| compound | space group | system | theory | remark | E_surf [J m⁻²] | measured |
|---|---|---|---|---|---|---|
| PtAgCu2 | Pmm2 | (110) surface, 6.6 Å film | PET-MAD-S 1.6 (machine-learned potential) | - | 1.35 | - |
| zinc-blende aluminium nitride | - | (110) facet, 4.7 Å film | SevenNet-l3i5 (machine-learned potential) | - | 2.31 | - |
| Y2O3 | R-3c | (0001) surface, 10.0 Å film | LDA | doubtful: it includes the strain energy of another functional's geometry | 1.74 | Y2O3 (cubic, Ia-3): mean surface energy = 1.66 J/m² (surface enthalpy) |
| monoclinic lithium gallium aluminum oxide (Li3Ga2AlO6) | No. 12 | (010) facet, 4.3 Å film | PBE+D3(BJ) | doubtful: it includes the strain energy of another functional's geometry | 2.31 | - |